DFT results

hydroxylated α-cristobalite SiO2(101) (single silanols, 4.9 OH/nm²), C atom (in C4H12N2Si; bonded to 2 H and N) of the adsorbed product of the step O-SiH(NMe2)2* + H → O-SiH(NMe2)(NMeCH2)* + H2 (earlier: SiH(NMe2)3 binds at O-H and loses NMe2 as HNMe2), 0.61 nm⁻² coverage by PBEsol ΔSCF on r2SCAN+rVV10 geometries (remark: its lab check passed, but had no case like this; the product may have lower forms; about the mean of a spin-split line) → core-level C 1s binding energy (from the vacuum level of the adsorbate-free surface, calibrated to one measured line) 290.47 eV